{"compound": "Al4InPSb4", "space_group": "I-4", "system": "(100) face, 4.8 Å thick layer", "method": "MACE-MPA-0+D3(BJ) (machine-learned potential)", "surface energy [J/m2]": 0.90}
{"compound": "Ag2InGaTe4", "space_group": "I-42m", "system": "(100) surface, 15.7 Å film", "method": "WC", "remark": "doubtful: it includes the strain energy of another functional's geometry", "surface energy [J/m2]": 0.51}
{"compound": "CdS", "space_group": "P42/mnm", "system": "(001) surface, 10.4 Å film", "method": "optB88-vdW", "remark": "doubtful: it includes the strain energy of another functional's geometry", "surface energy [J/m2]": 0.57}
{"compound": "Hf5C4N", "space_group": "Immm", "system": "(010) face, 4.6 Å thick layer", "method": "PET-OMat-S (machine-learned potential)", "surface energy [J/m2]": 1.66}
{"compound": "Sr4O3F2", "space_group": "C2/m", "system": "(010) face, 3.6 Å thick layer", "method": "GGA-PBEsol", "surface energy [J/m2]": 0.78}
{"compound": "MgAg8Sn2", "space_group": "C2/m", "system": "(110) surface, 7.9 Å film", "method": "GGA-PBEsol", "surface energy [J/m2]": 1.07}
{"compound": "Cu2Rh5Mn", "space_group": "I4/mmm", "system": "(100) face, 3.8 Å thick layer", "method": "GGA-PBEsol", "surface energy [J/m2]": 2.58}
{"compound": "Au5Ba", "space_group": "P6/mmm", "system": "(10-10) face, 8.0 Å thick layer", "method": "GGA-PBEsol", "surface energy [J/m2]": 1.13}
{"compound": "InGa3P3As", "space_group": "R3m", "system": "(11-20) surface, 9.9 Å film", "method": "HISS", "remark": "doubtful: it includes the strain energy of another functional's geometry", "surface energy [J/m2]": 0.74}
{"compound": "plutonium(III) oxybromide", "space_group": "P4/nmm", "system": "(100) face, 4.0 Å thick layer", "method": "HSEsol", "remark": "doubtful: it includes the strain energy of another functional's geometry", "surface energy [J/m2]": 0.42}
{"compound": "Sn4AgAuPd2", "space_group": "P-3m1", "system": "(11-20) face, 10.4 Å thick layer", "method": "GGA-PBEsol", "surface energy [J/m2]": 0.96}
{"compound": "Ag2BaSiSe2Te2", "space_group": "C2", "system": "(100) face, 3.7 Å thick layer", "method": "vdW-DF-cx", "remark": "doubtful: it includes the strain energy of another functional's geometry", "surface energy [J/m2]": 0.38}
{"compound": "NiCuAl2", "space_group": "Fm-3m", "system": "(110) surface, 6.2 Å film", "method": "HISS", "remark": "doubtful: it includes the strain energy of another functional's geometry", "surface energy [J/m2]": 1.51}
{"compound": "YCo2Zn", "space_group": "R3m", "system": "(11-20) surface, 6.0 Å film", "method": "SevenNet-l3i5 (machine-learned potential)", "surface energy [J/m2]": 1.48}
{"compound": "RhIrLaAs2", "space_group": "P4/nmm", "system": "(100) face, 4.3 Å thick layer", "method": "GGA-PBEsol", "surface energy [J/m2]": 1.07}
{"compound": "9R elemental lithium", "space_group": "R-3m", "system": "(0001) face, 7.4 Å thick layer", "method": "r2SCAN+D4", "remark": "doubtful: it includes the strain energy of another functional's geometry", "surface energy [J/m2]": 0.55}
{"compound": "Mn3Ti2Si", "space_group": "P63/mmc", "system": "(10-10) face, 12.2 Å thick layer", "method": "PET-OMat-S (machine-learned potential)", "surface energy [J/m2]": 2.55}
{"compound": "CrMgO3", "space_group": "R-3", "system": "(10-11) face, 8.2 Å thick layer", "method": "HSE", "remark": "doubtful: it includes the strain energy of another functional's geometry", "surface energy [J/m2]": 0.91}
{"compound": "Ga3Pt2Mg4", "space_group": "C2/m", "system": "(001) face, 10.9 Å thick layer", "method": "HSE", "remark": "doubtful: it includes the strain energy of another functional's geometry", "surface energy [J/m2]": 1.03}
{"compound": "In6P2As3Sb", "space_group": "P2/m", "system": "(110) face, 3.4 Å thick layer", "method": "rMS-RPBEl", "remark": "doubtful: it includes the strain energy of another functional's geometry", "surface energy [J/m2]": 0.51}
{"compound": "NiPdCo3", "space_group": "R3m", "system": "(11-20) face, 5.1 Å thick layer", "method": "HSE", "remark": "doubtful: it includes the strain energy of another functional's geometry", "surface energy [J/m2]": 1.52}
{"compound": "SnMgSr", "space_group": "Pnma", "system": "(100) face, 4.0 Å thick layer", "method": "GGA-PBEsol", "surface energy [J/m2]": 0.84}
{"compound": "RhTeS2", "space_group": "R-3m", "system": "(11-20) surface, 10.6 Å film", "method": "GGA-PBEsol", "surface energy [J/m2]": 0.78}
{"compound": "Cu2AgPd3", "space_group": "P-3m1", "system": "(10-10) face, 9.4 Å thick layer", "method": "r2SCAN+SOC", "remark": "doubtful: it includes the strain energy of another functional's geometry", "surface energy [J/m2]": 1.62}